DFT results

| compound | case | functional | remark | O K-edge XAS peak cross-section (1st of 2 peaks) [Mb] | σ_abs at O K-edge peak 2 of 2 [Mb] |
|---|---|---|---|---|---|
| amorphous InGaZnO4 | O atom (of a hydroxyl; neighbours Zn at 2.00 Å (which has 4 O), In at 2.17 Å (5 O); H at 0.970 Å; 0.97 Å from the defect) at interstitial H (charge +1; as a hydroxyl; nearest metals Zn at 2.4 Å, Ga at 2.5 Å, In at 2.8 Å, In at 2.9 Å and Zn at 2.9 Å), 1 eV broadening, energy scale calibrated to ZnO's measured peak | r²SCAN with half a core hole | not checked against measurements; a learned potential made the glass; includes a lasting rearrangement of the glass | 1.49 | 0.56 |